When RhPtZnGa (Pmmm) is calculated with r2SCAN meta-GGA, the interband contribution to ε2 at 0.5 eV is 66, the interband contribution to ε2 at 0.75 eV is 45, the interband contribution to ε2 at 1 eV is 27, the interband contribution to ε2 at 1.25 eV is 22, the interband contribution to ε2 at 1.5 eV is 20 and the interband contribution to ε2 at 2 eV is 16.
When C₂₀H₃₀N₁₀P₂PtS₂ (P1̄, #2) is calculated with r²SCAN+rVV10, the elastic stiffness C24 is 1.1 GPa, the elastic stiffness C25 is -2.8 GPa, the elastic stiffness C26 is -0.1 GPa, the elastic stiffness C34 is 2.5 GPa, the elastic stiffness C35 is -0.5 GPa and the elastic stiffness C36 is 1.0 GPa.